First-principles data

crystal & symmetry & case & theory & remark & result \\
\hline
Mn$_{4}$GaC$_{2}$As & P-6m2, No. 187 & - & GGA-PBEsol & - & DOS near E$_{F}$ (about ±0.2 eV) 0.596 states/eV per atom; spin polarisation of the electronic states near the Fermi level -22.89 %; isotropic shear modulus μ (Hill approximation) 98.12 GPa; VRH-averaged elastic modulus E 252.7 GPa; C$_{11}$ 313.4 GPa; C$_{12}$ 124.2 GPa \\
Ag2MnAlS4 & C2 & - & r²SCAN & - & V/N 21 Å³/atom \\
FeCo4Ni4 & I4/mmm & (001) surface, 5.2 Å film & PBEsol+SOC & - & DOS near E$_{F}$ (about ±0.2 eV) 1.484 states/eV per atom; maximum local spin moment 3.012 μB; largest single-atom μ$_{orb}$ (magnitude) 0.102 μB \\
MnCoO$_{4}$ & C2/m, No. 12 & Tc atom occupying a Mn lattice site (TcMn), 1 out of 6 & r²SCAN & - & calculated E$_{gap}$ (HOMO-LUMO) 0.102 eV \\
Sr$_{2}$Au$_{4}$AlSn$_{3}$ & P-4m2, No. 115 & neutral vacancy on the Sr sublattice (VSr), supercell of 30 atoms & r²SCAN & - & average nearest-neighbor outward relaxation at the defect site -0.008 Å; max. displacement of host atoms 0.171 Å \\
ordered Mg$_{0.25}$Cd$_{0.5}$Zn$_{0.25}$Te & P1, No. 1 & In atom occupying a Mg lattice site (InMg), 1 out of 4 & r²SCAN & - & lattice parameter a 6.472 Å; lattice parameter b 7.917 Å; lattice parameter c 12.03 Å; average distance from the dopant site to its 4 nearest neighbors 2.945 Å; relative change in volume per atom 1.536 % \\
L12 TiPt3 & Pm-3m & - & r²SCAN+SOC & doubtful: it includes the strain energy of another functional's geometry & E$_{f}$ -0.9 eV per atom \\
RbCaCl$_{3}$ & P4/mbm, No. 127 & (100)-oriented surface, 11.1 Å slab & r²SCAN & - & calculated E$_{gap}$ 5.6 eV \\